Simulation summary

gallium mononitride, Al–vacancy defect pair (AlGa–VGa), charge -1, spin 1, about C1 symmetry, nucleus: Ga with 4 N at 1.93 to 1.98 Å, 1.93 Å from the atom with the most spin | DD-PBE0 on HSE06 geometries (remark: the isotropic part lacks core polarization) | isotropic ⁶⁹Ga hyperfine coupling a: -45.1 MHz | axial ⁶⁹Ga hyperfine coupling b (A∥ = a + 2b): 0.36 MHz
monoclinic gallium sesquioxide, C replacing O (CO), charge +3, spin 1/2, on the O site with 3 Ga at a mean 1.91 Å, about C1 symmetry, nucleus: Ga with 4 O at 1.79 to 1.94 Å, 2.67 Å from the atom with the most spin | r2SCAN on HSE06 geometries (remark: this charge is never the stable one; the isotropic part lacks core polarization; in a test radical the isotropic part was over 25% off the all-electron value) | isotropic ⁶⁹Ga hyperfine coupling a: 90.9 MHz | axial ⁶⁹Ga hyperfine coupling b (A∥ = a + 2b): 4.93 MHz
zinc-blende GaAs (F-43m), vacancy of As, charge +2, spin 1/2, about C3v symmetry, nucleus: Ga with 4 As at 2.45 to 2.46 Å, 7.83 Å from the atom with the most spin, mean of 6 alike | PBEsol on HSE06 geometries (remark: this charge is never the stable one; rough, as it's sensitive to the k-mesh; the isotropic part lacks core polarization) | isotropic ⁶⁹Ga hyperfine coupling a: 14.7 MHz | axial ⁶⁹Ga hyperfine coupling b (A∥ = a + 2b): 0.45 MHz
gallium monophosphide, vacancy–vacancy defect pair (VGa–VP), charge -1, spin 1/2, about Cs symmetry, nucleus: Ga with 3 P at 2.33 to 2.34 Å, with the most spin, mean of 2 alike | r2SCAN on HSE06 geometries (remark: this charge is never the stable one; the isotropic part lacks core polarization; in a test radical the isotropic part was over 25% off the all-electron value) | isotropic ⁶⁹Ga hyperfine coupling a: 247 MHz | axial ⁶⁹Ga hyperfine coupling b (A∥ = a + 2b): 45.8 MHz
indium gallium zinc oxide (#10), Mg–O defect pair (Mg$_{\mathrm{Zn}}$–O$_{\mathrm{i}}$), Ga and Zn ordered in rows, charge +1, spin 1/2, about Cs symmetry, nucleus: Ga with 5 O at 1.86 to 2.21 Å, 3.57 Å from the atom with the most spin, mean of 2 alike | r2SCAN on HSE06 geometries (remark: the isotropic part lacks core polarization; in a test radical the isotropic part was over 25% off the all-electron value) | isotropic ⁶⁹Ga hyperfine coupling a: -7.73 MHz | axial ⁶⁹Ga hyperfine coupling b (A∥ = a + 2b): 0.32 MHz